[PBEsol] Co3NiSi8 [Pm-3m]: electrical resistivity at 300 K = 8.4 μΩ·cm
[r2SCAN] Hf4RuAlC2 [P-6m2, no. 187]: electrical resistivity at 300 K = 67.3 μΩ·cm
[PBEsol] BaCdSn [Imm2, no. 44] (remark: doubtful): electrical resistivity at 300 K = 68.1 μΩ·cm
[PBEsol] Zr2InN [R-3m, no. 166], constrained to the Ti2InN lattice: electrical resistivity at 300 K = 14.2 μΩ·cm
[r2SCAN] W2TaMo3 [Cmm2, no. 35]: electrical resistivity at 300 K = 6.1 μΩ·cm
[r2SCAN] La2Zn2Sn [Immm, no. 71]: electrical resistivity at 300 K = 101.3 μΩ·cm
[r2SCAN] WPd3 [P63/mmc]: electrical resistivity at 300 K = 24.0 μΩ·cm
[PBEsol] TaZrTi2N4 [Pmm2]: electrical resistivity at 300 K = 21.9 μΩ·cm
[PBEsol] Y3AgAl5 [P-62m]: electrical resistivity at 300 K = 36.1 μΩ·cm
[PBEsol] TaZr3C2N2 [P-6m2, no. 187]: electrical resistivity at 300 K = 35.2 μΩ·cm
[PBEsol] LuScIn [P4/nmm, no. 129]: electrical resistivity at 300 K = 117.8 μΩ·cm
[r2SCAN] VTi3C4 [Cmmm, no. 65]: electrical resistivity at 300 K = 25.5 μΩ·cm
[PBEsol] TiNbGeC [P-3m1, no. 164]: electrical resistivity at 300 K = 17.9 μΩ·cm
[r2SCAN] Ti3B4 [Immm, no. 71]: electrical resistivity at 300 K = 13.0 μΩ·cm
[r2SCAN] face-centered cubic Pd, +1.5% isotropic strain within the (111) plane: electrical resistivity at 300 K = 10.1 μΩ·cm; vs expt.: unstrained Pd (Fm-3m): resistivity 10.8 μΩ cm (293 K)
[r2SCAN] SrLaAgSn [F-43m, no. 216] (remark: doubtful): electrical resistivity at 300 K = 49.2 μΩ·cm